B3LYP-D4/C-PCM with 12 explicit outer waters run on aqueous [Ir(NH3)2(H2O)4]⁴⁺, octahedral, doublet (remark: a species often fell apart among outer waters) finished: number of hydrogen bonds donated to outer-sphere water molecules = 12, no. of H-bonds accepted from outer H₂O = 1